Simulation summary

Si dangling bond with two C back-bonds and one N back-bond near the nitridated SiO2/4H-SiC(11-20) interface, 0.6 Å into the 4H-SiC from interface 2, total charge 0, reaction: Si• + H2O → Si-OH + H / RPBE (remark: one path at one site in one model; the bonds that change differ from those named; an end point may not be fully relaxed; not checked against measurements) / energy of the transition state relative to the neutral dangling bond alone and H2O in the gas 1.26 eV / energy of the final state relative to the neutral dangling bond alone and H2O in the gas 0.79 eV